1. ordered Ga0.75Al0.25As (space group Amm2), under uniaxial strain of -4.5% in the [001] direction, other dimensions fixed: GFN1-xTB (tight binding) E(ε) − E(0) 12.92 meV/atom, applied uniaxial stress (σ > 0 for tension) -4.045 GPa
2. SrFe2HfO6 (space group R3): r2SCAN (remark: doubtful) electron effective mass 8.59 mₑ
3. LaLuO3 (space group P3m1): PBEsol reciprocal of the direction-averaged inverse hole effective mass 1.082 mₑ
4. InSe, two-dimensional (2D) nanosheet, biaxially strained in plane by +2%: PBE ionisation energy 5.84 eV